{"formula": "ordered In1.5Ga0.5Te5", "sg": "Cm", "xc": "PET-MAD-S 1.6+D3(BJ) (machine-learned potential)", "remark": "doubtful", "formation energy referenced to the Cc phases of In2Te5 and Ga2Te5 [meV atom⁻¹]": 1.937}